At the r2SCAN level, GaB2N2P [I-4m2] shows a bulk elastic modulus of 216 GPa.
At the PBEsol level, MgSc2SnO6 [R3, No. 146] shows a bulk elastic modulus of 166 GPa.
At the SOGGA level, YInS2 [R-3m] shows a bulk elastic modulus of 49 GPa.
According to MACE-MPA-0 (machine-learned potential), PdPt2Te3Se3 [R3, No. 146] has a bulk elastic modulus of 59 GPa.
According to PET-OMAD-S (machine-learned potential), MgTiZr2C [P4/mmm, No. 123] has a bulk elastic modulus of 118 GPa.
According to MACE-MPA-0 (machine-learned potential), HfRuFe4 [F-43m, No. 216] has a bulk elastic modulus of 166 GPa.
At the HISS level, Sr8RuPt3 [Pm-3m, No. 221] shows a bulk elastic modulus of 34 GPa.
According to PBEsol, InGa3Sb4 [Pmm2, No. 25] has a bulk elastic modulus of 49 GPa.
According to PET-OMat-S (machine-learned potential), Mo3WC4 [Cm] has a bulk elastic modulus of 182 GPa.
According to PET-OMAD-S (machine-learned potential), HgPb3Sn2Te6 [C2/m, No. 12] has a bulk elastic modulus of 44 GPa.
According to PET-OMAD-S (machine-learned potential), ScGaAlN3 [Imm2, No. 44] has a bulk elastic modulus of 219 GPa.
According to PBEsol, Cd6ZrO8 [Fm-3m, No. 225] has a bulk elastic modulus of 125 GPa.
At the SevenNet-0+D3(BJ) (machine-learned potential) level, Zn5Se3Te2 [Imm2, No. 44] shows a bulk elastic modulus of 58 GPa.
According to PET-OMat-S+D3(BJ) (machine-learned potential), TlSbS3 [Cmc21] has a bulk elastic modulus of 37 GPa.
According to PBEsol, V5Os [Cmmm, No. 65] has a bulk elastic modulus of 240 GPa.
At the PBEsol level, BaCaSnBi [Pmmm, No. 47] shows a bulk elastic modulus of 36 GPa.
At the HSE06 level, RhPtAl2 [Cmmm, No. 65] shows a bulk elastic modulus of 210 GPa.
According to PBEsol, KCd2InSe4 [I-42m, No. 121] (remark: doubtful: it relaxed to a cell whose proportions differ from the given one's by over 8%) has a bulk elastic modulus of 31 GPa.
At the PBEsol level, titanium monoselenide (TiSe) [P4/mmm, No. 123] shows a bulk elastic modulus of 132 GPa.
According to PET-OMAD-S (machine-learned potential), MgAg2GeS4 [I-42m, No. 121] has a bulk elastic modulus of 63 GPa.
According to PET-OMat-S (machine-learned potential), Nb3Zn [Pm-3n, No. 223] has a bulk elastic modulus of 144 GPa.
At the PET-OMAD-S (machine-learned potential) level, cadmium telluride (CdTe) [Cmc2_1, No. 36] shows a bulk elastic modulus of 40 GPa. In experiments on CdTe (cubic ZnS type, F-43m), the bulk modulus is 42 GPa (mean cation polyhedral modulus, equals crystal's by symmetry).
At the PET-OMat-S+D3(BJ) (machine-learned potential) level, HfZrPtSe3STe2 [Cm, No. 8] shows a bulk elastic modulus of 37 GPa.
According to MACE-MPA-0 (machine-learned potential), Mg3Au2In [P4/mmm] has a bulk elastic modulus of 54 GPa.
According to MACE-MPA-0 (machine-learned potential), La2AuZn [Pm, No. 6] (remark: doubtful) has a bulk elastic modulus of 50 GPa.
According to PBEsol, Na2RbPS4 [I-42m, No. 121] has a bulk elastic modulus of 24 GPa.
According to SG4, Hg4STeSe2 [Cm, No. 8] has a bulk elastic modulus of 45 GPa.
According to PBEsol, KNa2BiO4 [I-42m, No. 121] has a bulk elastic modulus of 35 GPa.
According to PBEsol, Mo5WCo2 [P-4m2, No. 115] has a bulk elastic modulus of 275 GPa.
At the PET-OMAD-S (machine-learned potential) level, VNb4 [R-3m, No. 166] shows a bulk elastic modulus of 148 GPa.
According to PET-OMat-S (machine-learned potential), Co4Ni2Al5In [I4/mmm, No. 139] has a bulk elastic modulus of 159 GPa.
According to PET-OMat-S (machine-learned potential), V2W3CN4 [P3m1, No. 156] has a bulk elastic modulus of 348 GPa.